Calculated properties

Q: What does r²SCAN+rVV10 give for LaHf<sub>3</sub>As<sub>4</sub> (P-3m1)?
A: The mean atomic volume is 21.7 Å³ per atom.

Q: What does r²SCAN+U give for BaNi2TiO6 (C2/m)?
A: The mean atomic volume is 11.2 Å³ per atom.

Q: What does r²SCAN+rVV10 give for ScVAsSe<sub>2</sub> (C2/m)?
A: The mean atomic volume is 21.2 Å³ per atom.

Task: estimate the r²SCAN+U result for CdMn<sub>2</sub>UO<sub>6</sub> (Ibca).
Answer: mean atomic volume 13.4 Å³ per atom

Task: estimate the r²SCAN result for Y<sub>2</sub>TiN<sub>2</sub> (P6<sub>3</sub>/mmc).
Answer: mean atomic volume 16.5 Å³ per atom

Task: estimate the r²SCAN result for Ba<sub>3</sub>RhAs<sub>3</sub> (Pnma).
Answer: mean atomic volume 31.2 Å³ per atom

Q: What does r²SCAN+U give for NiIn<sub>2</sub>O<sub>5</sub> (P4<sub>2</sub>/mbc)?
A: The mean atomic volume is 11.5 Å³ per atom.

Q: What does r²SCAN give for Ba<sub>3</sub>SrO<sub>3</sub> (P-1)?
A: The mean atomic volume is 30.0 Å³ per atom.